wurtzite MgO [P63mc], (11-20) surface, 9.9 Å thin film by r2SCAN → ionization potential 5.87 eV; vs expt.: MgO (Fm-3m): ionisation energy = 6.7 eV (MIES)
ordered Rb0.5Na0.5LiO [Pmn21], (100) surface, 3.4 Å thin film by PBE → ionization potential 2.83 eV
GeSe2 [P-3m1], two-dimensional crystal, 1 monolayer by r2SCAN → ionization potential 5.80 eV
SrHfO3 [Pnma], (001) surface, 11.5 Å thin film by PBE → ionization potential 5.73 eV
Si2P2O [Cmc21], (010) surface, 12.7 Å thin film by PBE → ionization potential 5.23 eV
low quartz (SiO2), (0001) surface, 11.0 Å thin film by HSE06@PBE → ionization potential 9.77 eV; vs expt.: SiO2 (amorphous): ionisation energy = 9.4 eV
GeO2, (001)-oriented film, ~9 Å thick by PBE → ionization potential 8.07 eV
cubic BAs [F-43m], (110) surface, 10.2 Å thin film by PBE → ionization potential 5.15 eV